Task: estimate the r2SCAN+rVV10 result for a neutral B interstitial defect in Co8Ge3Si5 in R3, No. 146 (64-atom cell, from the pure elements).
Answer: formation energy 2.63 eV

Task: estimate the MS1 result for the (110) surface of Y3Cu4Si2 in C2/m (7.6 Å film).
Answer: density of states within about 0.2 eV of the Fermi level 0.604 states/eV per atom

Task: estimate the HSE06 result for the (11-20) SnInCu surface in R-3m, No. 166 (6.7 Å film).
Answer: density of states within about 0.2 eV of the Fermi level 0.399 states/eV per atom

Q: What does WC give for the (001) surface of Zr2Ti2C3 in C2/m (15.8 Å film)?
A: The computed band gap is 0.00 eV.

Q: What does LDA give for the (10-10) Au3Co2Ti3 surface in P-62m, No. 189 (5.9 Å film)?
A: The work function is 4.26 eV.

Task: estimate the HISS result for the (100) surface of Y2Sc3GaN6 in C2/m (20.6 Å film).
Answer: computed smallest direct gap 1.956 eV

Q: What does PBEsol give for Zn substituting for Pt (next to 4 Fe and 8 Pd) in Pd3Pt2Fe3 in P-4m2, No. 115 (12.5% Zn)?
A: The lattice constant a is 3.782 Å, the lattice constant c is 7.633 Å, the mean distance from the doped site to its 12 nearest neighbours is 2.685 Å and the change in volume per atom is -0.423 %.

Task: estimate the LDA result for the (10-10) surface of Co5Pd in P-3m1 (4.4 Å film).
Answer: work function 4.79 eV

Q: What does PBEsol give for the (101) Ga2MoNb2 surface in P4/mbm, No. 127 (6.2 Å film)?
A: The density of states within about 0.2 eV of the Fermi level is 0.665 states/eV per atom.

Task: estimate the HSE06 result for the (110) Ru2WTi3 surface in P4/mmm, No. 123 (8.7 Å film) (remark: doubtful: it includes the strain energy of another functional's geometry).
Answer: surface energy 3.00 J/m2

Task: estimate the r2SCAN+D4+SOC result for a neutral Se vacancy (site 1 of 3) in ZnGaAlSe3Te in P1 (35-atom cell, from the pure elements) (remark: doubtful: it includes the strain energy of another functional's geometry).
Answer: formation energy 3.22 eV

Q: What does vdW-DF2 give for a neutral S vacancy (next to 1 S) in a sheet of AsS2 (30-atom cell)?
A: The computed widest gap near the Fermi level is 1.664 eV and the computed gap between filled and empty levels is 1.664 eV.

Q: What does PBEsol give for AuAgCs2Cl4F2 in Fmmm, No. 69?
A: The formation energy is -1.34 eV/atom.

Task: estimate the BEEF-vdW result for the (10-10) Sn2GaY6 surface in P-62m, No. 189 (14.2 Å film).
Answer: work function 3.15 eV

Q: What does optB88-vdW give for a freestanding sheet of Ta2HfSe6 in C2/m, No. 12 (2 layers)?
A: The density of states within about 0.2 eV of the Fermi level is 0.514 states/eV per atom.

Task: estimate the r2SCAN result for the (001) InPdBa surface in C2/m, No. 12 (22.8 Å film).
Answer: mean distance to the nearest neighbour 2.814 Å, distance between the film's outermost nuclei 21.36 Å and shortest distance between two atoms 2.701 Å